Simulation summary

Within r2SCAN+U, MgNiZrO4 (#3) is found to have a density ρ of 5.25 g/cc and an E_compound − E_competing phases of 38 meV per atom. CuZr2MoN4 (#11) was studied in r2SCAN, where its density ρ equals 7.39 g/cc, its E_compound − E_competing phases equals 178 meV per atom, its cohesive energy E_c equals 6.05 eV per atom and its total density of states (TDOS) at E_F equals 0.10 per eV per atom. V2O (#12) was studied in r2SCAN, where its density ρ equals 6.05 g/cc, its E_compound − E_competing phases equals -1 meV per atom and its cohesive energy E_c equals 5.60 eV per atom. RuV2O7 (#122) was studied in r2SCAN+rVV10, where its density ρ equals 3.73 g/cc, its E_compound − E_competing phases equals 101 meV per atom and its cohesive energy E_c equals 5.67 eV per atom.